Hf2Si2O5N2 in non-crystalline form, reaction Hf-O + NH3 → Hf-NH2 + H-O of one molecule with one Hf-O bond, at one 2.03 Å bond picked as typical, with the attacked Hf bonded to 5 O and 1 N, and the leaving O to 1 Si and 2 Hf at angles of 84° and 131° to the bond, in the product by r2SCAN+rVV10 (remark: a learned potential made the glass; other bonds change too; the attacked bond doesn't fully break) => Hf–O distance for the scissile bond (attacked to departing atom) 2.17 Å, distance from the molecule-derived N to the attacked Hf site 2.37 Å, distance of the transferred hydrogen atom from the molecule's nitrogen atom 3.70 Å, distance d(O–H) between the leaving and transferred atoms 1.01 Å